Formula & Space group & System & Theory & Result \\
\hline
rutile-type SiO$_{2}$ & - & (110) facet, 14.8 Å thick film & PBEsol & mean NN distance 1.742 Å; z$_{max}$ − z$_{min}$ of the slab's atomic positions 14.26 Å; shortest nearest-neighbor distance 1.673 Å \\
MgZn4S5 & R3m & (11-20) surface, 3.9 Å film & PBE & mean NN distance 2.278 Å; z$_{max}$ − z$_{min}$ of the slab's atomic positions 2.471 Å; shortest nearest-neighbor distance 2.256 Å \\
CsTlAgTiF6 & F-43m & - & PBE & mean NN distance 2.276 Å \\
SiGeO4 & Cmmm & (010) surface, 9.3 Å film & PBE & mean NN distance 1.820 Å; z$_{max}$ − z$_{min}$ of the slab's atomic positions 8.526 Å; shortest nearest-neighbor distance 1.721 Å \\